DFT results

With PET-OMAD-S (machine-learned potential), we obtain for LiIrTe2 (P-3m1, #164) (+4.5% shear deformation between [11-20] and [1-100]) (remark: without LO-TO splitting) a highest Γ-point phonon frequency of 332 1/cm.